3C-SiC, complex of C-site B and Si-site P, 3C polytype, charge +1, spin 1/2, about Cs symmetry, nucleus: C with 4 Si at 1.89 Å, 6.16 Å from the atom with the most spin, mean of 2 alike; DD-PBE0 on HSE06 geometries (remark: probably depends on the cell's size); isotropic ¹³C hyperfine coupling constant 2.96 MHz; b(¹³C) (where A∥ = a + 2b) 2.38 MHz; spin density integrated over the atom's Voronoi cell 0.021 electrons
cubic diamond (C), complex of a substitutional Al atom and a substitutional Sn atom, charge 0, spin 1/2, about Cs symmetry, nucleus: C with 2 C at 1.45 Å, 1 Al at 1.76 Å and 1 Sn at 2.13 Å, with the most spin; r²SCAN on HSE06 geometries (remark: in a test radical the isotropic part was over 25% off the all-electron value); isotropic ¹³C hyperfine coupling constant 149 MHz; b(¹³C) (where A∥ = a + 2b) 46.7 MHz